DFT results

Formula & System & Method & Remark & Result \\
\hline
(0001) surface of ruthenium with every fcc hollow occupied by one hydrogen atom & N atom (bonded to O, and to 3 Ru of the surface) of intact adsorbed NO, surface coverage 0.99 nm⁻² & r2SCAN+rVV10 & a bond of the surface opens & d(N–O) 1.20 Å; minimum N–Ru bond distance to the substrate 2.03 Å; largest N(adsorbate)–Ru(surface) bond distance 2.09 Å; height along the surface normal, measured from the adsorbate-free slab's topmost heavy atom 1.5 Å \\
solid Ga2(NEt2)2(tBu)2H2 & molecular crystal, space group P21/c, 2 formula units per primitive cell & rev-vdW-DF2 & - & mean distance between bonded gallium and carbon atoms 2.011 Å; mean distance between bonded gallium and nitrogen atoms 2.045 Å; intermolecular d$_{min}$(H···H) 2.25 Å; shortest intermolecular carbon–hydrogen contact distance 3.00 Å; intermolecular d$_{min}$(C···C) 3.58 Å; shortest intermolecular gallium–carbon contact distance 4.32 Å \\